Simulation summary

HSE run on AsGa4In3Sb6 (No. 1), neutral arsenic-on-gallium antisite (site 1 of 4), 28-atom cell, from the pure elements (remark: doubtful: it includes the strain energy of another functional's geometry) finished: E_form = 1.67 eV
HSE run on O4STe (No. 46) finished: median optical transition energy = 8.213 eV
rVV10 run on FeIr2Mg (No. 225) finished: Poisson's ratio from the Hill-averaged bulk and shear moduli = 0.295, longitudinal wave speed cL in a polycrystal = 4.792 km s⁻¹, polycrystalline shear wave velocity = 2.585 km s⁻¹, elastic Debye temperature θD = 352.5 K
LDA run on InAl3BAs5 (R3m) (remark: doubtful: it includes the strain energy of another functional's geometry) finished: heat of formation = -0.15 eV atom⁻¹
r2SCAN+rVV10 run on NaMgAsO4 (I-4), Mo substituting for As, 1 in 5 (remark: doubtful: the result may have an error that comes from the set-up or the analysis) finished: largest single-site spin moment (m_max) = 0.539 μ_B
GGA-PBEsol run on CaMn2NP, (100) film, about 7 Å thick (on the ordered crystal's own axes), with Zn for the outermost Mn finished: work function Φ = 4.00 eV
PET-OMat-S (machine-learned potential) run on MoNi2 (P6/mmm) (remark: without LO-TO splitting) finished: maximum zone-center phonon frequency (no LO-TO splitting) = 305 cm-1
rVV10 run on Sc2Ge2Te5 (R3m), Sb substituting for Te (site 4 of 5), 1 in 20 finished: near-Fermi-level density of states (DOS, window half-width ≈ 0.4 eV) = 0.233 states/eV per atom
r²SCAN run on C2TaTi3 (No. 166), neutral vacancy on the titanium sublattice, 24-atom cell, from the pure elements finished: E_form = 4.23 eV
r²SCAN run on YRhSb (F-43m), (110) surface, 4.6 Å film finished: mean nearest-neighbour (NN) spacing = 2.581 angstrom, distance between the top and bottom atomic planes of the slab = 2.310 angstrom, smallest interatomic separation = 2.533 angstrom
optB88-vdW run on Ge3PtTe4Y8 (No. 166), neutral vacancy on the tellurium sublattice (site 2 of 2), 32-atom cell, from the pure elements (remark: doubtful: it includes the strain energy of another functional's geometry) finished: E_form = 4.03 eV
HISS run on Pt8Ta (No. 139), (0 0 1) face, 5.9 Å film (remark: doubtful: it includes the strain energy of another functional's geometry) finished: E_surf = 2.44 J m⁻²